Simulation summary

We ran r2SCAN+rVV10 on rhombohedral ThHgCl6 in R-3, rhombohedral and found that its VB1–VB2 splitting is 0.01 eV.
We ran r2SCAN+rVV10 on triclinic C22H22Cl2S2 in P-1, triclinic and found that its VB1–VB2 splitting is 0.45 eV.
When triclinic C14H14Br2O2Se in P-1, triclinic is calculated with r2SCAN+rVV10, the VB1–VB2 splitting is 0.00 eV.
When orthorhombic NaKTe in Pnma, orthorhombic is calculated with r2SCAN+rVV10, the VB1–VB2 splitting is 0.00 eV.
When Ce(AsO4)Cl in C2/m is calculated with r²SCAN, the VB1–VB2 splitting is 0.12 eV.
We ran r2SCAN+rVV10 on monoclinic Al2SeSCl2 in Cm, monoclinic and found that its VB1–VB2 splitting is 0.13 eV.
When monoclinic AuLi3Na2O4 in C2/m, monoclinic is calculated with r²SCAN, the VB1–VB2 splitting is 0.17 eV.
When Ba(NO3)Cl in Pnma is calculated with r²SCAN, the VB1–VB2 splitting is 0.00 eV.
When PbHg2F8 in I-42m is calculated with r²SCAN, the VB1–VB2 splitting is 0.09 eV.
When rhombohedral ReCuBa2O6 in R-3m, rhombohedral is calculated with r²SCAN, the VB1–VB2 splitting is 0.00 eV.
When BaPbSn in P3m1 is calculated with r²SCAN, the VB1–VB2 splitting is 0.88 eV.
When cubic Rb2SF6 in Fm-3m, cubic is calculated with r²SCAN, the VB1–VB2 splitting is 2.77 eV.
We ran r2SCAN+rVV10 on monoclinic GaLiBr4 in P21/c, monoclinic and found that its VB1–VB2 splitting is 0.00 eV.
We ran r²SCAN on orthorhombic Zr3O3N2 in Cmc21, orthorhombic and found that its VB1–VB2 splitting is 0.24 eV.
When rhombohedral ZnLaPO in R-3m, rhombohedral is calculated with r²SCAN, the VB1–VB2 splitting is 0.00 eV.
We ran r2SCAN+rVV10 on trigonal Mo2WTe2Se4 in P3m1, trigonal and found that its VB1–VB2 splitting is 0.50 eV.
When tetragonal K4OIBr in I4mm, tetragonal is calculated with r2SCAN+rVV10, the VB1–VB2 splitting is 0.00 eV.
We ran r2SCAN+rVV10 on orthorhombic TiBa2S4 in Pnma, orthorhombic and found that its VB1–VB2 splitting is 0.00 eV.
We ran r²SCAN on monoclinic Mo2AgYO8 in C2/m, monoclinic and found that its VB1–VB2 splitting is 0.08 eV.
When orthorhombic Ac2Ba2S5 in Cmce, orthorhombic is calculated with r2SCAN+rVV10, the VB1–VB2 splitting is 0.00 eV.
We ran r²SCAN on Sc4SeS5 in C2/m and found that its VB1–VB2 splitting is 0.00 eV.
When monoclinic KAsBr3 in C2/m, monoclinic is calculated with r2SCAN+rVV10, the VB1–VB2 splitting is 0.61 eV.
We ran r2SCAN+rVV10 on trigonal ZrHg2S2 in P-3m1, trigonal and found that its VB1–VB2 splitting is 0.96 eV.
When monoclinic IrCoTi2As2 in Pm, monoclinic is calculated with r²SCAN, the VB1–VB2 splitting is 0.01 eV.